When a Zn atom (with a share of the trapped electrons; neighbours O at 1.89 and 1.95 Å; nearest metal Ga at 2.34 Å; 2.74 Å from the defect) at interstitial H (charge -1; as a hydroxyl; nearest metals Ga at 2.4 Å, Zn at 2.5 Å, Ga at 2.5 Å, Zn at 2.7 Å and Zn at 2.8 Å) in amorphous InGaZnO4 (cooled at 3 K/ps) is calculated with DFT-r2SCAN (remark: a learned potential made the glass; it may ionize in a larger cell; metals trap two of the electrons, and in HSE06 such forms are almost never as stable as charge +1; includes a lasting rearrangement of the glass), the increase in s-electron count within the atomic sphere relative to the same atom without the defect is 0.16.